Relaxed structures from a DFT study of interstitial H in amorphous In-La oxide (In:La = 5:1)

They can include metastable forms and reference structures, such as a clean host or a free molecule. Learned potentials proposed many of the starting structures, and made any amorphous part.

A periodic cell (HIn50La10O90, charge +1), relaxed in HSE06:
151
Lattice="12.8158 0 0 0 12.8158 0 0 0 12.8158" pbc="T T T"
In 3.444 10.761 0.048
O 11.493 11.427 0.152
In 9.497 7.975 0.367
O 8.418 9.747 0.464
O 1.264 10.329 0.521
O 2.656 12.669 0.741
O 6.176 7.905 0.796
In 0.433 12.372 1.048
In 7.262 0.743 1.095
O 4.308 3.672 1.057
In 9.686 11.239 1.113
In 4.081 7.84 1.209
In 3.433 1.721 1.285
O 2.014 7.328 1.371
In 6.501 10.04 1.396
O 9.928 4.403 1.553
O 11.36 7.783 1.61
O 12.504 1.46 1.745
In 11.573 5.689 1.677
In 10.231 2.278 1.923
O 6.898 5.296 1.857
O 4.198 9.887 1.893
O 5.352 1.344 1.999
O 7.951 2.38 2.165
In 6.07 3.414 2.172
O 0.247 4.374 2.182
La 2.515 5.053 2.161
O 8.706 7.284 2.25
O 6.925 11.88 2.419
La 0.787 9.039 2.584
O 2.333 2.652 2.778
In 6.575 7.2 2.835
O 0.025 11.401 2.931
O 9.655 0.527 3.022
O 9.761 10.499 3.022
In 8.779 5.184 3.063
O 4.451 7.217 3.27
In 10.012 8.379 3.392
In 0.272 2.446 3.484
O 6.511 9.231 3.466
In 5.55 0.203 3.691
In 11.057 12.097 3.844
O 10.975 2.795 3.929
O 10.789 5.941 3.889
In 4.38 9.624 3.978
O 5.404 3.509 4.163
O 11.826 8.83 4.246
O 2.293 10.283 4.317
O 3.696 0.814 4.425
O 2.731 4.921 4.544
O 7.454 6.172 4.477
O 1.457 7.536 4.527
In 8.807 1.707 4.583
In 3.425 2.861 4.722
O 8.524 3.751 4.655
O 12.455 0.603 4.771
La 7.783 10.893 4.829
In 1.015 11.856 4.821
O 5.174 11.317 4.947
O 7.068 0.672 5.023
In 12.363 6.877 5
O 1.194 2.747 5.341
In 3.759 6.539 5.287
O 9.046 8.716 5.274
In 10.762 4.185 5.427
In 6.642 4.347 5.601
O 10.134 11.512 5.596
O 3.86 8.602 5.773
In 1.699 8.974 6.022
In 7.481 7.475 6.068
In 3.754 12.463 6.122
O 12.485 5.194 6.184
In 10.976 9.592 6.168
O 5.581 6.097 6.328
O 0.175 10.483 6.259
In 1.653 4.479 6.502
O 1.713 0.013 6.56
In 0.073 1.514 6.743
O 6.678 9.273 6.71
O 9.068 1.465 6.801
O 3.699 3.598 6.772
O 9.55 5.149 6.838
O 11.77 7.785 6.79
O 11.319 2.958 7.246
O 2.612 6.229 7.176
O 7.805 11.938 7.185
In 6.894 1.084 7.275
O 4.763 0.901 7.399
O 7.046 3.286 7.367
In 4.72 9.41 7.518
H 8.463 5.921 7.627
In 9.937 12.414 7.586
O 3.54 11.078 7.674
In 10.999 6.257 7.912
O 9.889 10.116 7.89
O 11.941 0.09 8.045
In 9.178 3.286 8.049
O 7.844 6.627 7.977
O 1.257 3.052 8.111
O 1.635 8.979 8.087
In 7.738 10.211 8.264
In 3.392 2.411 8.388
La 0.994 11.31 8.422
La 4.881 5.705 8.649
In 1.717 7.113 8.895
O 4.526 7.945 8.867
In 12.291 3.75 8.999
O 12.771 5.886 9.148
In 4.515 12.292 9.197
O 2.737 0.714 9.31
O 5.842 10.592 9.257
O 6.331 0.653 9.425
O 10.304 4.715 9.39
O 10.354 7.541 9.475
O 9.44 11.889 9.837
O 8.59 2.506 9.922
In 10.3 9.8 9.917
O 4.609 3.445 9.989
In 8.344 7.13 10
O 8.119 9.239 10.087
O 12.229 10.701 10.119
O 2.962 6.014 10.164
O 6.368 6.612 10.503
In 6.549 2.463 10.593
O 11.963 2.646 10.632
In 11.761 6.798 10.902
La 5.394 8.755 10.866
O 3.309 11.521 10.883
O 0.706 7.933 11.044
La 10.984 0.457 11.122
La 7.313 11.953 11.059
In 2.332 0.485 11.338
La 9.527 4.003 11.643
O 10.884 8.72 11.747
In 3.677 4.181 11.807
O 0.38 0.478 11.919
O 7.084 3.988 11.926
In 12.697 9.809 11.917
O 8.701 6.476 11.99
In 2.245 6.886 11.999
O 6.353 0.997 12.079
O 2.634 2.332 12.18
O 3.469 8.702 12.15
O 11.614 5.341 12.325
O 5.671 10.702 12.402
La 0.203 3.069 12.635
O 1.821 4.887 12.567
In 6.55 5.888 12.564
O 10.546 2.2 12.729
O 4.374 6.066 12.682
O 8.82 12.677 12.779

A periodic cell (HIn50La10O90, charge +1), relaxed in r2SCAN:
151
Lattice="12.8158 0 0 0 12.8158 0 0 0 12.8158" pbc="T T T"
O 11.469 11.491 0.114
In 9.431 8.037 0.337
O 8.396 9.836 0.427
O 1.259 10.393 0.473
O 2.596 12.71 0.662
O 6.17 7.916 0.778
In 7.225 0.773 1.034
O 4.245 3.686 1.045
In 0.375 12.463 0.99
In 9.656 11.333 1.121
In 4.079 7.862 1.214
In 3.379 1.744 1.256
O 1.991 7.349 1.367
In 6.468 10.081 1.356
O 9.862 4.427 1.583
O 11.324 7.823 1.551
In 11.508 5.74 1.673
O 12.407 1.534 1.755
O 6.843 5.318 1.901
O 4.115 9.91 1.884
O 5.308 1.358 1.968
In 10.185 2.306 1.977
In 6.025 3.416 2.142
O 7.92 2.397 2.178
O 0.179 4.42 2.229
La 2.497 5.084 2.18
O 8.68 7.312 2.25
O 6.937 11.922 2.356
La 0.9 9.13 2.56
O 2.256 2.654 2.77
In 6.576 7.252 2.885
O 0.072 11.489 2.885
O 9.646 0.535 3.03
O 9.811 10.521 2.998
In 8.709 5.204 3.099
O 4.442 7.246 3.289
In 10.084 8.4 3.326
O 6.494 9.293 3.374
In 0.175 2.525 3.505
In 5.562 0.224 3.662
In 11.082 12.11 3.832
O 10.757 6.011 3.868
In 4.384 9.591 3.992
O 10.864 2.861 4.068
O 11.937 8.858 4.144
O 5.371 3.416 4.157
O 2.316 10.298 4.325
O 3.633 0.752 4.375
O 7.414 6.185 4.525
O 1.564 7.515 4.458
O 2.712 4.893 4.559
In 8.862 1.706 4.67
In 3.368 2.807 4.7
In 1.098 11.94 4.747
O 12.46 0.652 4.751
O 8.495 3.786 4.826
In 12.466 6.846 4.831
La 7.766 10.842 4.853
O 5.198 11.322 4.885
O 7.087 0.649 5.034
O 9.226 8.744 5.244
In 3.741 6.533 5.304
O 1.123 2.788 5.353
In 10.557 4.378 5.545
In 6.536 4.275 5.646
O 10.157 11.555 5.598
O 3.789 8.582 5.79
In 1.601 8.954 6.05
In 11.083 9.661 6.081
In 3.773 12.369 6.08
O 12.436 5.247 6.188
In 7.934 7.332 6.185
O 0.212 10.618 6.214
O 5.49 5.932 6.402
O 6.654 9.257 6.377
O 1.764 0.051 6.547
In 1.636 4.495 6.511
O 12.235 7.979 6.631
In 0.138 1.458 6.723
O 9.577 5.916 6.742
O 3.648 3.549 6.758
O 9.032 1.336 6.872
O 2.546 6.239 7.189
In 6.863 0.878 7.256
O 7.795 11.734 7.263
O 4.75 0.832 7.364
O 6.962 3.156 7.427
O 10.89 3.351 7.453
In 4.813 9.295 7.471
O 3.571 10.991 7.636
In 9.915 12.295 7.634
In 11.273 6.599 7.763
O 9.959 10.001 7.859
O 11.907 0.228 8.064
O 1.172 2.973 8.061
O 1.575 9.056 8.132
In 8.946 3.008 8.245
O 7.476 7.57 8.174
In 7.745 9.807 8.171
H 9.138 5.402 8.317
In 3.457 2.331 8.354
La 1.046 11.339 8.447
La 4.958 5.65 8.676
In 12.316 3.777 8.94
O 4.243 7.899 8.895
In 1.979 7.251 8.965
O 9.003 5.011 9.225
O 12.681 5.844 9.167
O 5.836 10.424 9.191
In 4.498 12.168 9.186
O 2.707 0.671 9.263
O 6.298 0.55 9.414
O 10.417 7.516 9.455
O 9.514 11.908 9.802
In 10.306 9.796 9.922
O 4.613 3.376 9.972
In 8.335 7.054 9.977
O 12.239 10.716 10.082
O 8.6 2.254 10.158
O 2.952 5.864 10.228
O 8.199 9.304 10.24
O 6.294 6.523 10.542
O 11.603 2.96 10.608
In 6.466 2.355 10.665
O 3.187 11.48 10.819
In 11.796 6.849 10.933
La 5.389 8.693 10.855
O 0.763 7.953 10.979
La 7.363 11.821 10.974
La 10.839 0.575 11.091
In 2.284 0.512 11.299
La 9.402 4.039 11.748
In 3.613 4.208 11.765
O 10.909 8.724 11.75
O 0.299 0.659 11.856
In 12.691 9.859 11.895
O 8.64 6.484 12.024
In 2.223 6.884 12.036
O 6.213 0.85 12.063
O 2.575 2.377 12.127
O 6.976 3.896 12.05
O 3.447 8.691 12.126
O 11.539 5.372 12.332
O 5.612 10.675 12.341
La 0.116 3.143 12.63
O 1.737 4.901 12.61
In 6.494 5.881 12.605
O 4.309 6.068 12.742
O 8.813 12.738 12.702
O 10.488 2.267 12.769
In 3.417 10.767 12.814

A periodic cell (HIn50La10O90, charge +1), relaxed in HSE06:
151
Lattice="12.8158 0 0 0 12.8158 0 0 0 12.8158" pbc="T T T"
In 3.421 10.768 0.01
O 11.49 11.49 0.076
In 9.455 7.993 0.338
O 8.405 9.77 0.453
O 1.253 10.375 0.469
O 2.589 12.704 0.671
O 6.154 7.906 0.794
In 7.224 0.741 1.035
In 9.69 11.255 1.049
In 0.381 12.452 0.99
O 4.243 3.68 1.056
In 4.074 7.86 1.218
In 3.38 1.735 1.27
O 2.004 7.337 1.365
In 6.475 10.073 1.358
O 9.846 4.443 1.61
O 11.312 7.8 1.562
In 11.501 5.723 1.688
O 12.418 1.517 1.754
O 6.84 5.326 1.911
O 4.13 9.904 1.873
O 5.307 1.355 1.97
In 10.143 2.332 2.013
O 7.903 2.412 2.064
In 6.029 3.417 2.135
O 0.18 4.407 2.191
La 2.482 5.068 2.168
O 8.68 7.319 2.268
O 6.92 11.917 2.361
La 0.873 9.106 2.556
O 2.262 2.653 2.769
In 6.571 7.257 2.89
O 0.037 11.466 2.87
O 9.814 10.558 2.962
O 9.63 0.609 3.125
In 8.702 5.236 3.116
O 4.447 7.263 3.3
In 10.065 8.444 3.309
O 6.494 9.295 3.373
In 0.177 2.511 3.494
In 5.587 0.241 3.67
In 11.061 12.132 3.818
O 10.757 5.997 3.87
In 4.381 9.588 3.978
O 10.898 2.886 4.089
O 11.904 8.86 4.141
O 5.387 3.434 4.15
O 2.3 10.265 4.282
O 3.695 0.792 4.402
O 1.504 7.516 4.445
O 2.732 4.905 4.548
O 7.405 6.201 4.543
O 12.486 0.626 4.73
In 3.382 2.827 4.688
In 1.07 11.879 4.728
In 8.895 1.707 4.775
O 8.499 3.782 4.813
In 12.419 6.861 4.853
La 7.749 10.847 4.864
O 5.181 11.324 4.867
O 7.102 0.646 5.055
O 9.209 8.775 5.224
O 1.133 2.784 5.327
In 3.768 6.516 5.32
In 10.562 4.392 5.549
In 6.546 4.275 5.641
O 10.16 11.552 5.588
O 3.79 8.573 5.777
In 1.607 8.925 6.022
In 11.069 9.662 6.078
In 3.791 12.383 6.077
O 12.439 5.246 6.182
In 7.971 7.349 6.182
O 0.217 10.574 6.201
O 5.478 5.887 6.434
O 6.651 9.281 6.389
In 1.624 4.485 6.5
O 1.778 12.809 6.5
O 12.176 7.971 6.642
In 0.207 1.424 6.687
O 9.584 5.941 6.724
O 3.604 3.518 6.755
O 9.045 1.331 6.921
O 2.535 6.228 7.176
In 6.868 0.865 7.271
O 7.81 11.739 7.277
O 4.76 0.819 7.381
O 6.968 3.127 7.394
O 10.812 3.432 7.491
In 4.813 9.312 7.454
O 3.587 11.002 7.635
In 9.938 12.288 7.639
In 11.258 6.578 7.784
O 9.966 10.018 7.862
O 11.947 0.196 7.99
O 1.123 2.96 8.031
O 1.587 9.036 8.095
O 7.521 7.604 8.159
In 7.75 9.818 8.172
In 8.909 3.03 8.27
H 9.081 5.425 8.322
In 3.49 2.331 8.362
La 1.035 11.309 8.4
La 4.974 5.681 8.714
In 12.284 3.735 8.941
In 2.02 7.26 8.946
O 4.266 7.919 8.876
O 8.911 5.042 9.217
O 12.626 5.795 9.18
O 5.84 10.443 9.2
In 4.494 12.173 9.191
O 2.722 0.69 9.274
O 6.292 0.563 9.424
O 10.417 7.51 9.473
O 9.554 11.932 9.815
In 10.322 9.799 9.919
O 4.613 3.388 9.982
In 8.333 7.083 9.982
O 12.276 10.658 10.049
O 8.581 2.294 10.179
O 2.968 5.895 10.215
O 8.219 9.335 10.228
O 6.294 6.591 10.549
O 11.599 2.939 10.628
In 6.464 2.367 10.686
O 3.217 11.511 10.847
In 11.803 6.835 10.932
La 5.381 8.735 10.853
La 7.369 11.842 10.948
O 0.771 7.922 10.98
La 10.827 0.591 11.157
In 2.274 0.515 11.302
La 9.385 4.045 11.781
In 3.612 4.194 11.786
O 10.925 8.725 11.756
O 0.299 0.664 11.863
In 12.719 9.839 11.868
O 6.961 3.944 12.016
O 8.631 6.484 12.02
In 2.24 6.876 12.032
O 6.252 0.851 12.058
O 2.585 2.363 12.145
O 3.456 8.694 12.13
O 11.512 5.379 12.341
O 5.641 10.675 12.346
La 0.107 3.137 12.642
O 1.74 4.893 12.588
In 6.483 5.905 12.606
O 4.302 6.057 12.74
O 8.817 12.694 12.71
O 10.476 2.284 12.812

A periodic cell (HIn50La10O90, charge +1), relaxed in r2SCAN:
151
Lattice="12.8158 0 0 0 12.8158 0 0 0 12.8158" pbc="T T T"
In 8.922 8.222 0.13
O 11.454 11.49 0.263
O 8.27 10.131 0.385
O 1.275 10.359 0.53
O 2.667 12.673 0.63
O 6.301 7.965 0.678
In 7.243 0.853 0.968
O 4.299 3.691 1.022
In 0.436 12.415 1.052
In 3.464 1.709 1.232
In 4.175 7.835 1.164
In 6.366 10.228 1.349
In 9.601 11.496 1.258
O 2.13 7.308 1.384
O 9.97 4.411 1.618
In 11.623 5.741 1.702
O 12.485 1.466 1.82
O 6.923 5.363 1.828
O 11.929 7.803 1.781
O 4.16 9.894 1.871
O 5.38 1.393 1.978
In 10.247 2.279 2.002
O 8.005 2.41 2.128
In 6.114 3.453 2.08
La 2.529 5.026 2.145
O 8.857 7.424 2.107
O 0.243 4.319 2.216
O 7.034 12 2.338
La 1.018 9.038 2.619
O 2.348 2.603 2.751
In 6.706 7.322 2.77
O 9.736 0.451 3.029
In 8.78 5.24 3.049
O 9.848 10.455 3.032
O 0.158 11.414 2.971
In 10.356 8.389 3.182
O 4.563 7.301 3.26
O 6.603 9.341 3.318
In 0.268 2.477 3.546
In 5.721 0.303 3.698
O 10.8 6.082 3.817
In 11.152 12.015 3.889
In 4.515 9.59 3.982
O 10.925 2.787 4.089
O 5.485 3.365 4.118
O 12.035 8.875 4.344
O 3.786 0.729 4.389
O 7.434 6.2 4.381
O 2.855 4.856 4.523
O 2.513 10.365 4.494
O 1.676 7.532 4.607
In 3.489 2.764 4.659
In 9.042 1.692 4.76
O 8.554 3.763 4.754
O 12.487 0.585 4.85
La 7.859 10.853 4.861
O 5.36 11.324 4.866
In 1.1 11.847 4.855
In 12.532 6.878 5.007
O 7.265 0.626 5.073
In 3.801 6.533 5.242
O 9.38 8.451 5.232
O 1.35 2.609 5.337
In 10.601 4.444 5.427
H 9.701 7.558 5.52
In 6.627 4.221 5.606
O 10.247 11.419 5.658
O 12.624 4.996 5.78
O 3.989 8.542 5.792
In 3.851 12.284 6.042
In 1.875 8.997 6.132
In 7.556 7.216 6.2
O 6.766 9.256 6.345
In 11.212 9.541 6.268
In 1.718 4.415 6.423
O 5.646 5.973 6.357
O 9.428 5.99 6.433
O 0.32 10.495 6.365
O 1.858 12.748 6.623
In 0.314 1.364 6.781
O 3.773 3.564 6.762
O 11.94 7.65 6.871
O 9.169 1.397 6.967
O 2.575 6.175 7.193
O 4.847 0.767 7.325
In 6.987 0.883 7.313
O 7.891 11.724 7.266
O 7.024 3.174 7.414
O 10.881 3.731 7.476
In 4.95 9.3 7.489
O 3.62 10.916 7.625
In 10.001 12.291 7.676
O 10.016 10.009 7.944
O 1.21 2.964 8.027
In 10.764 6.29 7.991
O 12.003 0.191 8.127
O 7.615 7.664 8.193
O 1.605 8.925 8.193
In 7.851 9.809 8.22
In 3.6 2.291 8.315
In 8.979 3.249 8.281
La 4.773 5.632 8.635
La 1.118 11.219 8.611
In 1.566 7.023 8.899
O 4.449 7.876 8.852
In 12.368 3.732 8.966
O 12.57 5.819 9.194
O 5.922 10.433 9.181
In 4.544 12.141 9.172
O 2.813 0.693 9.277
O 6.34 0.534 9.416
O 9.398 5.074 9.417
O 10.387 7.607 9.592
O 9.524 11.879 9.844
In 8.331 6.871 9.936
O 4.638 3.379 9.98
In 10.298 9.765 10.031
O 8.581 2.332 10.123
O 2.832 5.9 10.178
O 12.232 10.658 10.232
O 8.173 9.254 10.388
O 6.29 6.369 10.458
O 11.682 2.863 10.612
In 6.487 2.33 10.668
O 3.083 11.413 10.722
La 5.447 8.614 10.809
La 7.389 11.777 11.034
La 10.903 0.517 11.135
In 11.672 6.842 11.058
O 0.63 7.931 11.102
In 2.318 0.496 11.298
La 9.452 3.999 11.771
In 3.621 4.193 11.756
O 0.346 0.593 11.901
O 6.158 0.808 12.047
O 8.58 6.428 12.025
In 2.202 6.902 12.016
O 10.768 8.694 11.977
O 2.611 2.356 12.136
O 3.478 8.652 12.098
In 12.574 9.793 12.095
O 6.988 3.766 12.164
O 5.531 10.678 12.284
O 11.575 5.309 12.386
In 6.5 5.776 12.53
O 1.775 4.898 12.601
O 8.861 0.022 12.683
La 0.156 3.093 12.667
O 4.372 6.071 12.656
In 3.378 10.713 12.741
O 10.602 2.244 12.802

A periodic cell (HIn50La10O90, charge +1), relaxed in HSE06:
151
Lattice="12.8158 0 0 0 12.8158 0 0 0 12.8158" pbc="T T T"
O 10.592 2.267 0.012
In 8.998 8.185 0.169
O 11.484 11.485 0.216
O 8.274 10.063 0.393
O 1.275 10.344 0.529
O 2.66 12.664 0.639
O 6.264 7.943 0.706
In 7.258 0.807 0.999
O 4.305 3.677 1.049
In 0.443 12.405 1.048
In 4.156 7.831 1.167
In 9.649 11.402 1.188
In 3.464 1.69 1.257
O 2.128 7.29 1.375
In 6.373 10.203 1.351
O 9.955 4.425 1.641
In 11.614 5.726 1.714
O 12.501 1.454 1.81
O 6.918 5.357 1.838
O 11.89 7.782 1.797
O 4.173 9.887 1.861
O 5.382 1.38 1.988
In 10.219 2.298 2.022
O 7.99 2.418 2.066
In 6.115 3.445 2.099
La 2.515 5.01 2.135
O 8.851 7.424 2.134
O 0.244 4.313 2.183
O 7.003 11.976 2.354
La 0.979 9.01 2.607
O 2.351 2.603 2.751
In 6.682 7.315 2.779
O 9.858 10.465 3.002
O 0.122 11.397 2.957
O 9.724 0.51 3.101
In 8.771 5.257 3.065
In 10.344 8.389 3.206
O 4.551 7.306 3.266
O 6.59 9.333 3.327
In 0.264 2.462 3.533
In 5.724 0.296 3.709
O 10.8 6.07 3.829
In 11.132 12.034 3.88
In 4.498 9.589 3.969
O 10.944 2.809 4.096
O 5.489 3.378 4.13
O 12.021 8.861 4.347
O 3.818 0.755 4.412
O 7.423 6.21 4.389
O 2.473 10.318 4.438
O 2.866 4.862 4.515
O 1.637 7.517 4.602
In 3.489 2.779 4.653
O 8.552 3.757 4.749
O 12.506 0.563 4.833
In 9.052 1.694 4.808
In 1.082 11.804 4.835
La 7.839 10.855 4.864
O 5.328 11.317 4.87
In 12.507 6.876 5.034
O 7.267 0.613 5.078
O 9.374 8.455 5.231
O 1.349 2.609 5.31
In 3.804 6.526 5.25
In 10.603 4.449 5.433
H 9.681 7.563 5.532
In 6.632 4.218 5.612
O 10.236 11.405 5.638
O 12.618 5.002 5.801
O 3.981 8.541 5.783
In 1.869 8.977 6.097
In 3.859 12.315 6.055
In 7.543 7.212 6.207
In 11.199 9.542 6.261
O 0.318 10.468 6.347
In 1.707 4.397 6.419
O 5.648 5.957 6.378
O 9.428 6.002 6.418
O 6.765 9.257 6.357
O 1.859 12.712 6.582
In 0.345 1.346 6.753
O 3.737 3.538 6.769
O 11.9 7.654 6.88
O 9.177 1.383 6.981
O 2.567 6.157 7.183
O 4.875 0.765 7.337
In 7.006 0.866 7.32
O 7.904 11.719 7.269
O 7.039 3.15 7.394
O 10.828 3.757 7.488
In 4.946 9.337 7.467
O 3.629 10.942 7.63
In 10.02 12.283 7.673
O 10.031 10.029 7.945
O 1.13 2.963 7.991
In 10.717 6.309 8.002
O 12.032 0.146 8.063
O 7.704 7.677 8.175
O 1.61 8.905 8.152
In 7.86 9.812 8.215
In 3.691 2.298 8.337
In 8.957 3.263 8.297
La 1.099 11.192 8.557
La 4.738 5.69 8.666
O 4.512 7.917 8.834
In 1.516 7.011 8.859
In 12.326 3.734 8.952
O 12.537 5.821 9.184
O 5.922 10.463 9.183
In 4.545 12.147 9.187
O 2.86 0.733 9.296
O 6.341 0.552 9.429
O 9.36 5.092 9.426
O 10.381 7.609 9.618
In 8.32 6.891 9.949
O 9.564 11.912 9.857
O 4.657 3.402 10.003
In 10.306 9.779 10.025
O 8.592 2.353 10.136
O 2.811 5.963 10.135
O 12.264 10.608 10.191
O 8.184 9.316 10.347
O 6.287 6.444 10.472
O 11.688 2.87 10.619
In 6.513 2.342 10.687
O 3.103 11.44 10.744
La 5.451 8.665 10.806
La 7.405 11.797 11.012
In 11.678 6.843 11.058
O 0.631 7.912 11.123
La 10.895 0.547 11.178
In 2.309 0.498 11.298
La 9.445 4.019 11.783
In 3.649 4.157 11.802
O 0.347 0.605 11.899
O 8.572 6.448 12.03
In 2.226 6.888 11.994
O 10.788 8.713 11.979
O 6.233 0.82 12.055
O 6.997 3.831 12.107
O 3.491 8.652 12.099
In 12.616 9.786 12.052
O 2.632 2.333 12.166
O 5.553 10.689 12.295
O 11.554 5.324 12.391
In 6.492 5.809 12.536
O 1.794 4.881 12.571
O 4.361 6.047 12.649
La 0.153 3.093 12.666
O 8.877 12.792 12.711
In 3.388 10.714 12.751

A periodic cell (HIn50La10O90, charge -1), relaxed in r2SCAN:
151
Lattice="12.8158 0 0 0 12.8158 0 0 0 12.8158" pbc="T T T"
In 3.427 10.774 0.047
O 11.481 11.439 0.149
In 9.454 8.014 0.331
O 8.404 9.819 0.384
O 1.266 10.358 0.518
O 2.662 12.686 0.704
O 6.177 7.938 0.842
In 7.235 0.764 1.014
O 4.321 3.66 1.004
In 0.422 12.39 1.029
In 9.648 11.325 1.103
In 3.446 1.732 1.24
In 4.084 7.855 1.245
O 1.992 7.327 1.408
In 6.501 10.062 1.365
O 9.918 4.446 1.54
O 11.378 7.818 1.552
O 12.465 1.467 1.736
In 11.587 5.719 1.654
In 10.195 2.308 1.884
O 6.88 5.344 1.891
O 4.121 9.905 1.92
O 5.36 1.35 1.976
O 7.96 2.414 2.044
In 6.087 3.43 2.132
O 0.241 4.386 2.215
La 2.551 5.053 2.158
O 8.711 7.333 2.232
O 6.966 11.907 2.357
La 0.905 9.089 2.613
O 2.322 2.643 2.74
In 6.607 7.252 2.933
O 0.081 11.44 2.928
O 9.645 0.525 2.955
O 9.817 10.514 2.977
In 8.78 5.232 3.073
O 4.464 7.257 3.313
In 10.122 8.394 3.323
O 6.52 9.304 3.412
In 0.253 2.469 3.472
In 5.581 0.203 3.664
In 11.077 12.119 3.797
O 10.938 2.792 3.922
O 10.808 5.997 3.864
In 4.41 9.607 4.002
O 5.399 3.496 4.121
O 11.947 8.855 4.206
O 3.681 0.779 4.372
O 2.344 10.336 4.385
O 2.726 4.909 4.53
O 7.512 6.23 4.545
In 8.89 1.69 4.623
O 8.514 3.74 4.621
O 1.546 7.542 4.552
In 3.425 2.836 4.697
O 12.44 0.635 4.77
La 7.813 10.868 4.821
In 1.028 11.903 4.833
O 5.218 11.324 4.929
O 7.116 0.655 4.992
In 12.432 6.88 4.976
O 9.205 8.798 5.186
O 1.196 2.743 5.323
In 3.771 6.518 5.322
In 10.731 4.202 5.431
In 6.646 4.363 5.579
O 10.175 11.566 5.576
O 3.86 8.588 5.786
In 1.723 8.984 6.083
In 11.043 9.625 6.128
In 3.743 12.409 6.075
O 12.479 5.189 6.162
In 7.984 7.388 6.312
O 0.206 10.524 6.276
O 5.515 5.957 6.394
In 1.655 4.474 6.49
O 1.723 0.059 6.581
O 6.709 9.273 6.553
O 3.692 3.563 6.733
In 0.064 1.528 6.758
O 9.11 1.45 6.809
O 9.484 5.214 6.805
O 11.829 7.803 6.765
In 6.901 1.031 7.228
O 11.312 2.975 7.221
O 2.573 6.23 7.172
O 7.829 11.896 7.193
O 7.039 3.174 7.287
O 4.75 0.856 7.359
In 4.813 9.374 7.472
O 3.534 11.019 7.629
In 9.953 12.405 7.594
In 10.973 6.29 7.883
O 9.953 10.129 7.867
H 8.057 5.471 8.017
O 11.953 0.115 8.107
O 1.268 3.041 8.101
In 9.126 3.312 8.081
O 1.581 8.991 8.151
In 7.776 10.078 8.17
In 3.394 2.376 8.348
La 1.024 11.329 8.477
La 4.999 5.655 8.681
O 4.412 7.924 8.837
O 7.59 5.403 8.866
In 1.803 7.114 8.928
In 12.312 3.782 8.978
O 12.799 5.926 9.126
In 4.517 12.263 9.141
O 5.858 10.576 9.184
O 2.718 0.674 9.272
O 6.335 0.642 9.381
O 10.387 4.687 9.37
O 10.305 7.531 9.46
O 9.457 11.889 9.82
In 10.294 9.781 9.906
O 8.623 2.436 9.959
O 4.603 3.407 9.952
In 8.25 7.085 9.961
O 8.114 9.24 10.083
O 12.22 10.717 10.135
O 2.986 5.948 10.249
In 6.54 2.467 10.561
O 12.054 2.607 10.586
O 6.23 6.761 10.652
La 5.29 8.824 10.829
O 3.278 11.465 10.83
In 11.751 6.793 10.867
La 10.988 0.482 11.048
La 7.335 11.93 10.984
O 0.701 7.942 11.066
In 2.346 0.478 11.31
La 9.471 4.047 11.62
O 10.871 8.712 11.726
In 3.652 4.214 11.759
O 0.388 0.462 11.898
O 7.01 4.006 11.939
In 12.671 9.809 11.942
O 6.274 0.973 12.017
O 8.666 6.482 11.979
In 2.212 6.886 12.05
O 2.632 2.345 12.125
O 3.418 8.708 12.185
O 11.615 5.332 12.306
O 5.625 10.746 12.399
La 0.188 3.074 12.618
O 1.786 4.878 12.598
In 6.511 5.939 12.616
O 10.553 2.257 12.682
O 8.826 12.742 12.693
O 4.306 6.068 12.81
